Calculated properties

1. rhombohedral InGa3AsSb3 (R3m): HSE06 Debye temperature from elastic wave velocities 255.3 K
2. tetragonal TiIr2Al (I4/mmm): r2SCAN ΔH_f -1.08 eV/atom
3. orthorhombic HfTiPd2W2 (Imm2), +0.75% axial strain in the [010] direction: r2SCAN (remark: without LO-TO splitting) highest Γ-point phonon frequency 287 1/cm
4. cubic MgHf3C (Pm-3m): BLYP density of states within about 0.2 eV of the Fermi energy 0.457 states/eV per atom
5. trigonal BaZrP2O8 (P-3m1): HSE06+BSE E_B of the lowest-lying direct exciton 1.117 eV, optical gap (lowest bright exciton) 5.038 eV, refractive index n at 589 nm with electron-hole interaction 1.809
6. trigonal HfNb2Te6 (P-31m): r²SCAN+D3(BJ) cell parameter a 6.518 Å, c-axis lattice parameter 6.810 Å, density 7.488 g/cc, avg. NN distance r_NN 2.816 Å
7. Ti6PtAu (Pm-3), on the lattice of Ti6PtIn: r2SCAN density of states within about 0.2 eV of the Fermi energy 1.107 states/eV per atom
8. Y3AuAl3Ge2 (P-62m): PET-MAD-S 1.6 (machine-learned potential) elastic stiffness constant C44 61.62 GPa, Poisson's ratio ν_H in the Hill approximation 0.270, polycrystalline longitudinal sound velocity 4.806 km s⁻¹, transverse wave speed c_T in a polycrystalline solid 2.698 km s⁻¹, Debye temperature from elastic wave velocities 328.0 K
9. TiMo5 (P4/mmm): PBEsol e-ph resistivity at 300 K (I ∥ ab) 5.453 micro-ohm cm, c-axis electron-phonon resistivity at 300 K 6.971 micro-ohm cm, λ_e-ph 0.244, mean free path of electrons at 300 K 15.88 nm
10. NaLi3TiS4 (P-43m): PBEsol+DMFT long-time d-shell moment in the paramagnet (maximum over sites) 0.000 μB, max. d-shell μ_inst 1.499 μB
11. tetragonal PtS (P42/mmc), +2.25% [110]/[001] shear strain: PBEsol frequency of the lowest Γ-point optical mode (negative values denote imaginary frequencies) 107.6 1/cm
12. tetragonal Ti3O4 (I4/mmm): rVV10 density of states within about 0.2 eV of the Fermi energy 0.332 states/eV per atom